DFT results

Within r2SCAN with spin–orbit coupling, n-type conduction in CaTiSi2O7 (C2) (remark: The electrons are so heavy that they may hop rather than move in bands, which the calculation assumes) is found to have a thermoelectric power at 600 K and a carrier density of 1e+18 cm⁻³ of -849 μV K⁻¹, a thermoelectric power at 600 K and a carrier density of 1e+19 cm⁻³ of -651 μV K⁻¹, a thermoelectric power at 600 K and a carrier density of 1e+20 cm⁻³ of -453 μV K⁻¹ and a thermoelectric power at 600 K and a carrier density of 1e+21 cm⁻³ of -257 μV K⁻¹.